Computed values

wurtzite GaN in P6_3mc, V_Ga–Si_Ga complex, charge state 0, C1 symmetry
functional: HSE06 at r2SCAN's lattice
remark: the ground state's spin is unsure
defect bond length d_Si-N (shortest): 1.697 Å